{"compound": "Li2NiIn2O5", "space_group": "C2/c", "method": "r2SCAN", "incompressibility [GPa]": 133}
{"compound": "MgHfN2", "space_group": "P3m1", "method": "r2SCAN", "incompressibility [GPa]": 183}
{"compound": "Hf4AsN4Br2", "space_group": "R-3m", "method": "r2SCAN+D4", "incompressibility [GPa]": 71}
{"compound": "Y3IrO6", "space_group": "R-3", "method": "r2SCAN", "incompressibility [GPa]": 104}
{"compound": "NiSeS", "space_group": "P3m1", "method": "r2SCAN+rVV10", "incompressibility [GPa]": 63}
{"compound": "NiPdSi", "space_group": "P-62m", "method": "r2SCAN", "incompressibility [GPa]": 205}
{"compound": "Mg2B2N", "space_group": "R-3m", "method": "r2SCAN", "incompressibility [GPa]": 124}
{"compound": "Ac2Te3S2", "space_group": "C2", "method": "r2SCAN", "incompressibility [GPa]": 30}
{"compound": "La2RuN3", "space_group": "Immm", "method": "r2SCAN+rVV10", "incompressibility [GPa]": 163}
{"compound": "Rb2Sn5As6", "space_group": "I-43m", "method": "r2SCAN+rVV10", "incompressibility [GPa]": 27}
{"compound": "Na8Li(CN2)3(N3)3", "space_group": "R3m", "method": "r2SCAN", "incompressibility [GPa]": 36}
{"compound": "Cs2PbSi", "space_group": "I-4c2", "method": "r2SCAN", "incompressibility [GPa]": 12}
{"compound": "Ca2Pd6H", "space_group": "Fm-3m", "method": "r2SCAN", "incompressibility [GPa]": 116}
{"compound": "HfZrCu", "space_group": "C2/m", "method": "r2SCAN", "incompressibility [GPa]": 120}
{"compound": "Ta4C3SCl", "space_group": "R3m", "method": "r2SCAN", "incompressibility [GPa]": 91}
{"compound": "CuZnAuSiTe4", "space_group": "I-4", "method": "r2SCAN", "incompressibility [GPa]": 55}
{"compound": "Ru3RhSb9Te3", "space_group": "R3", "method": "r2SCAN", "incompressibility [GPa]": 98}
{"compound": "Dy6ReO12", "space_group": "R-3", "method": "r2SCAN", "incompressibility [GPa]": 160}
{"compound": "Cu2ZnSiTe3S", "space_group": "Cm", "method": "r2SCAN", "incompressibility [GPa]": 62}
{"compound": "NaGe3N4", "space_group": "Aea2", "method": "r2SCAN+rVV10", "incompressibility [GPa]": 146}
{"compound": "WBO3", "space_group": "P6_322", "method": "r2SCAN+U", "incompressibility [GPa]": 199}
{"compound": "LaPt2O4", "space_group": "P4_2/mmc", "method": "r2SCAN", "incompressibility [GPa]": 105}
{"compound": "Y2Si7O2", "space_group": "R-3m", "method": "r2SCAN", "incompressibility [GPa]": 101}
{"compound": "Sn3GeO6", "space_group": "R3", "method": "r2SCAN", "incompressibility [GPa]": 33}